First-principles data

DFT-PBEsol run on Co1 Cu1 Ti1 in P4/nmm, Zn on the Cu site, sublattice concentration 1/8 (remark: doubtful) finished: substitution energy = -0.2 eV